At the HSE06 level, a neutral Ni_Cr center in Ni4CrZr in #216 (24-atom supercell) (remark: not the ground state) shows a density of electronic states g(E) within roughly 0.4 eV on either side of the Fermi level of 0.418 states/eV per atom, a spin polarization around the Fermi energy of -14.23 %, a total spin magnetic moment of the cell of 19.52 μB and a largest local magnetic moment (spin contribution) of 3.832 μB.